First-principles data

compound & functional & result \\
\hline
oxygen on a monolayer of Pt on Ag on Pd(111) & PET-MAD (a learned potential) & adsorption energy of atomic oxygen at 1/4 monolayer coverage -1.81 eV; adsorption energy of oxygen on increasing the coverage from 1/4 to 1/2 ML -0.976 eV; incremental adsorption energy of O from 1/2 to 1 ML coverage 0.365 eV; surface-normal vibrational wavenumber of O at 1/4 ML 462 cm⁻¹ \\
(110) twist grain boundary (Σ3) of Co containing an open-site vacancy and a compact-site vacancy & PET-MAD (a learned potential) & segregation energy per defect -1.07 eV; grain boundary formation energy 2.09 J m⁻²; excess volume per unit area 0.370 Å \\
O/Mo(1 ML)/Rh/Ir(111) (ε = +0.8%) & PET-MAD (a learned potential) & adsorption energy of atomic oxygen at 1/4 monolayer coverage -5.24 eV; adsorption energy of oxygen on increasing the coverage from 1/4 to 1/2 ML -5.15 eV; incremental adsorption energy of O from 1/2 to 1 ML coverage -4.68 eV; surface-normal vibrational wavenumber of O at 1/4 ML 524 cm⁻¹ \\
Σ5(100) twist GB of Cu with its roomy lattice site vacant & PET-MAD (a learned potential) & segregation energy per defect -0.714 eV; grain boundary formation energy 1.06 J m⁻²; excess volume per unit area 0.429 Å \\
S hopping along Si⁴⁺-O-S(for Si⁴⁺) in amorphous SiO2, model A (across 31: Si-O-Si 142°) & PET-MAD (a learned potential) & ΔEf referenced to the same atom in the Si crystal 1.87 eV; hop reaction energy (EFS − EIS) -1.27 eV \\
oxygen on a monolayer of Os on Ir on Ag(111) & BEEF-vdW (Quantum ESPRESSO) & adsorption energy of atomic oxygen at 1/4 monolayer coverage -3.51 eV; adsorption energy of oxygen on increasing the coverage from 1/4 to 1/2 ML -2.97 eV; incremental adsorption energy of O from 1/2 to 1 ML coverage -2.27 eV; ΔWF at 1/4 ML coverage 0.01 eV; surface-normal vibrational wavenumber of O at 1/4 ML 572 cm⁻¹ \\
S-segregated Σ5(210) boundary in Co (interstitial position 1) & r2SCAN (our DFT code) & segregation energy per defect -1.96 eV; grain boundary formation energy -0.811 J m⁻² \\
In substituting for Si in plane 3 (site 2, 4 Si neighbors) at the a-Ti₀.₅₀Si₀.₅₀/Si interface, sample 1 & r2SCAN meta-GGA & dopant-induced volume change 5.67 Å³; residual energy (dopant removed) 6e-05 eV; unrecovered volume change after removing the dopant (magnitude) 0.030 Å³ \\